Calculated properties

VW8Mo4 (space group R-3m), (10-11) surface, 11.4 Å film by GAM -> DOS near E_F (about ±0.2 eV) 0.748 states/eV per atom
tetragonal GeTi2 (space group I4/mmm, no. 139) by r²SCAN+SOC -> DOS near E_F (about ±0.2 eV) 0.942 states/eV per atom
CrP4, (001) slab, slab thickness of about 11 Å by vdW-DF-cx -> DOS near E_F (about ±0.2 eV) 0.349 states/eV per atom, spin polarisation in the vicinity of the Fermi level 13.39 %, largest local magnetic moment (spin contribution) 1.230 μB
monoclinic AgPd4Sn (space group C2/m, no. 12), (100) surface plane, t_film = 12.6 Å by r²SCAN+D3(BJ) -> DOS near E_F (about ±0.2 eV) 0.422 states/eV per atom
Zr4Al (space group I4/m), (001) surface, 6.4 Å film by hybrid DFT (HSE06) -> DOS near E_F (about ±0.2 eV) 0.797 states/eV per atom
Y3N2 (space group R-3m), (11-20) surface, 5.2 Å film by GAM -> DOS near E_F (about ±0.2 eV) 0.879 states/eV per atom
tetragonal AlTaTiW (space group P4mm, no. 99), (110) surface plane, t_film = 9.2 Å by DFT (LDA) -> DOS near E_F (about ±0.2 eV) 0.819 states/eV per atom
DyS (space group Fm-3m) by DFT (PBEsol) (remark: not the ground state) -> DOS near E_F (about ±0.2 eV) 3.282 states/eV per atom, average v_F 0.776 10⁵ m/s, spin polarisation in the vicinity of the Fermi level -91.72 %, largest local magnetic moment (spin contribution) 4.504 μB